Calculated properties

[DD-RSH-CAM] Al7BN8 [Cm], W on B's site, an ordered alloy: r_min(W–N), charge state q = 0 = 2.06 Å, distance of the W atom from the lattice site, charge 0 = 0.27 Å, r_min(W–N), charge state q = -1 = 2.15 Å, distance of the W atom from the lattice site, charge -1 = 0.28 Å, r_min(W–N), charge state q = -3 = 2.13 Å, distance of the W atom from the lattice site, charge -3 = 0.27 Å